First-principles data

- a single W adatom on Cu(100) with Si in a quarter of its top layer: transition-state theory on r²SCAN+rVV10 (remark: not checked against measurements; the adatom is metastable, as it's lower once it enters or rearranges the surface; functionals disagree on its spin; the added element's arrangement is assumed; the prefactor is assumed, and may be tenfold off; only a scale, as the barrier is under 3 kT) k_ex per path, adatom ↔ surface atom (T = 25 °C) 3.9e+11 s⁻¹, k_ex per path, adatom ↔ surface atom (T = 100 °C) 6.3e+11 s⁻¹, k_ex per path, adatom ↔ surface atom (T = 250 °C) 1.1e+12 s⁻¹, k_ex per path, adatom ↔ surface atom (T = 400 °C) 1.4e+12 s⁻¹